Simulation summary

rev-vdW-DF2//r2SCAN+rVV10 predicts that the reaction [C5H5N]* + Ru(PhEt)(Et-chd) → [C5H5N]Ru(PhEt)* + Et-chd (Ru(PhEt)(Et-chd) = (1-ethyl-1,4-cyclohexadiene)(ethylbenzene)ruthenium) at a full inhibitor layer of pyridine (bound by pyridine → pyridine*; 2.5 per nm²), less one molecule per cell, on clean Ru(0001) (simulation cell cross-section 1.57 nm²) (remark: not checked against measurements; a spectator ligand has slipped on or left its metal) has an energy of the adsorbed products relative to the separated reactants of -1.35 eV.

rev-vdW-DF2 gives the reaction MoH2Cp2* + O* → MoH2(cyclo[CCHCHCHCH])(Cp)* + OH* on Mo(111) (remark: this method puts whole depositions too far uphill) a ΔE of reaction with adsorbates at infinite separation of -1.22 eV.